Computed values

## monoclinic AuPSe2 (space group Pm)
r²SCAN+D3(BJ) results
unit-cell edge length a: 5.437 Å
b-axis lattice constant: 3.431 Å
lattice constant c: 5.684 Å
crystal density: 6.517 g/cm³
⟨dNN⟩: 2.228 Å
average Se nearest-neighbor distance: 2.242 Å

## LaRhP (space group I41md)
r2SCAN meta-GGA results
unit-cell edge length a: 4.144 Å
lattice constant c: 14.36 Å
crystal density: 7.346 g/cm³
⟨dNN⟩: 2.633 Å
measured: a = 4.185 Å

## orthorhombic Zn4CdSeTe4 (space group Imm2)
r2SCAN meta-GGA results
unit-cell edge length a: 4.328 Å
b-axis lattice constant: 21.54 Å
lattice constant c: 6.128 Å
crystal density: 5.601 g/cm³
⟨dNN⟩: 2.592 Å

## CuCo2Ni2 (space group C2/m)
r2SCAN meta-GGA results
unit-cell edge length a: 4.282 Å
b-axis lattice constant: 2.471 Å
lattice constant c: 10.25 Å
crystal density: 9.236 g/cm³
⟨dNN⟩: 2.461 Å
average nearest-neighbor distance around Cu (CN = 12): 2.493 Å

## rhombohedral SnPb4Te5 (space group R-3m), under biaxial strain of -3% in the (0001) plane
r2SCAN meta-GGA results
unit-cell edge length a: 4.459 Å
lattice constant c: 58.05 Å
crystal density: 7.902 g/cm³
⟨dNN⟩: 3.211 Å
shortest center-to-vertex distance in the Te coordination polyhedron: 3.164 Å
maximum distance from Te to its first-shell neighbors: 3.242 Å

## K4IBrCl2F4 (space group Amm2), -1.5% biaxial strain in the (001) plane
r2SCAN meta-GGA results
unit-cell edge length a: 5.328 Å
b-axis lattice constant: 5.330 Å
crystal density: 2.963 g/cm³
⟨dNN⟩: 2.441 Å
shortest center-to-vertex distance in the Cl coordination polyhedron: 2.223 Å

## tetragonal Ga2CuTa (space group P4/mmm)
r2SCAN meta-GGA results
unit-cell edge length a: 3.926 Å
lattice constant c: 3.783 Å
crystal density: 10.93 g/cm³
⟨dNN⟩: 2.726 Å

## trigonal CdPb5Se3Te3 (space group P3m1)
HSE06 hybrid DFT results
unit-cell edge length a: 4.428 Å
lattice constant c: 21.68 Å
crystal density: 7.976 g/cm³
⟨dNN⟩: 3.098 Å

## VPd2Cu (space group P4/mmm)
r2SCAN meta-GGA results
unit-cell edge length a: 2.736 Å
lattice constant c: 7.279 Å
crystal density: 9.976 g/cm³
⟨dNN⟩: 2.655 Å

## tetragonal ZnAgAu2 (space group P4mm)
r2SCAN meta-GGA results
unit-cell edge length a: 3.038 Å
lattice constant c: 7.165 Å
crystal density: 14.25 g/cm³
⟨dNN⟩: 2.736 Å

## trigonal AlInPAs (space group P3m1)
r2SCAN meta-GGA results
unit-cell edge length a: 4.080 Å
lattice constant c: 13.46 Å
crystal density: 4.238 g/cm³
⟨dNN⟩: 2.459 Å

## orthorhombic GaAu2Ta (space group Cmmm)
r2SCAN meta-GGA results
unit-cell edge length a: 4.197 Å
b-axis lattice constant: 4.194 Å
lattice constant c: 7.758 Å
crystal density: 15.68 g/cm³
⟨dNN⟩: 2.850 Å
average nearest-neighbor distance around Ta (CN = 12): 2.903 Å

## InGa4PAs4 (space group R3m), -0.75% biaxial strain in the (0001) plane
HSE06 hybrid DFT results
unit-cell edge length a: 4.014 Å
lattice constant c: 49.91 Å
crystal density: 5.182 g/cm³
⟨dNN⟩: 2.445 Å
shortest center-to-vertex distance in the P coordination polyhedron: 2.371 Å
maximum distance from P to its first-shell neighbors: 2.431 Å

## NaAgS (space group P4/nmm)
r2SCAN meta-GGA results
unit-cell edge length a: 4.081 Å
lattice constant c: 7.056 Å
crystal density: 4.605 g/cm³
⟨dNN⟩: 2.743 Å

## AlBP2 (space group R3m), at 8 GPa
r2SCAN meta-GGA results
unit-cell edge length a: 3.439 Å
lattice constant c: 17.56 Å
crystal density: 2.762 g/cm³
⟨dNN⟩: 2.045 Å
shortest center-to-vertex distance in the P coordination polyhedron: 1.942 Å
maximum distance from P to its first-shell neighbors: 2.316 Å

## hexagonal WSi2 (space group P6222)
r2SCAN meta-GGA results
unit-cell edge length a: 4.579 Å
lattice constant c: 6.610 Å
crystal density: 9.960 g/cm³
⟨dNN⟩: 2.563 Å
average nearest-neighbor distance around Si (CN = 10): 2.613 Å
measured: a = 4.614, c = 6.414 Å (hexagonal), density = 10.12 g/cm³ (CrSi2 type (C40), X-ray density)

## orthorhombic ordered Ge0.25Sn0.625Si0.125 (space group Cmm2), under biaxial strain of +1.5% in the (001) plane
r2SCAN meta-GGA results
unit-cell edge length a: 4.452 Å
b-axis lattice constant: 11.28 Å
lattice constant c: 10.24 Å
crystal density: 4.953 g/cm³
⟨dNN⟩: 2.633 Å
shortest center-to-vertex distance in the Si coordination polyhedron: 2.639 Å

## triclinic Bi5SbWO12 (space group P1), under biaxial strain of +1.5% in the (010) plane
r2SCAN meta-GGA results
unit-cell edge length a: 6.851 Å
b-axis lattice constant: 6.726 Å
lattice constant c: 6.983 Å
crystal density: 8.516 g/cm³
⟨dNN⟩: 2.033 Å
shortest center-to-vertex distance in the Bi coordination polyhedron: 2.117 Å

## Rh2O3(II)-type Ga2O3, uniaxial strain ε = +2% along [001]
HSE06 hybrid DFT results
unit-cell edge length a: 7.281 Å
b-axis lattice constant: 4.984 Å
lattice constant c: 5.207 Å
crystal density: 6.588 g/cm³
⟨dNN⟩: 1.939 Å
shortest center-to-vertex distance in the O coordination polyhedron: 1.938 Å
measured: unstrained Ga2O3 (α (corundum), R-3c): density = 6.4762 g/cm³ (297 K, X-ray density)

## rhombohedral PtS2 (space group R-3m), under biaxial strain of -2.4% in the (0001) plane
rev-vdW-DF2 results
unit-cell edge length a: 3.483 Å
lattice constant c: 32.32 Å
crystal density: 7.606 g/cm³
⟨dNN⟩: 2.384 Å
shortest center-to-vertex distance in the Pt coordination polyhedron: 2.381 Å
maximum distance from Pt to its first-shell neighbors: 2.389 Å
measured: unstrained PtS2 (P-3m1): density = 7.85 g/cm³ (300 K)

## rhombohedral FeInB2O6 (space group R-3), uniaxial strain ε = +1% along [11-20]
HSE06 hybrid DFT results
remark: not the ground state
unit-cell edge length a: 4.729 Å
lattice constant c: 14.99 Å
crystal density: 4.914 g/cm³
⟨dNN⟩: 1.519 Å
shortest center-to-vertex distance in the B coordination polyhedron: 1.374 Å
maximum distance from B to its first-shell neighbors: 1.376 Å

## cubic NbAlO4 (space group F-43m), at p = 4 GPa
r2SCAN meta-GGA results
unit-cell edge length a: 8.171 Å
crystal density: 2.239 g/cm³
⟨dNN⟩: 1.736 Å
shortest center-to-vertex distance in the Al coordination polyhedron: 1.719 Å
maximum distance from Al to its first-shell neighbors: 1.719 Å
relative change in volume ΔV/V0: -3.667 %

## orthorhombic Ni8V3Nb (space group Immm), under biaxial strain of +0.5% in the (001) plane
r2SCAN meta-GGA results
unit-cell edge length a: 4.305 Å
b-axis lattice constant: 7.699 Å
lattice constant c: 8.549 Å
crystal density: 8.383 g/cm³
⟨dNN⟩: 2.444 Å
shortest center-to-vertex distance in the Nb coordination polyhedron: 2.501 Å

## triclinic HgCd2S2Se (space group P1)
HSE06 hybrid DFT results
unit-cell edge length a: 4.095 Å
b-axis lattice constant: 7.282 Å
lattice constant c: 10.37 Å
crystal density: 6.571 g/cm³
⟨dNN⟩: 2.478 Å